- NaCO3 [R-3c]: DFT (LDA) cell volume per atom 11.7 Å^3/atom
- InAl2P3 [Imm2]: DFT (LDA) cell volume per atom 21.4 Å^3/atom
- NbO2F [Cc]: HSE06+D3(BJ) cell volume per atom 14.2 Å^3/atom
- ZrNb2C2 [Immm]: HSEsol+SOC cell volume per atom 13.7 Å^3/atom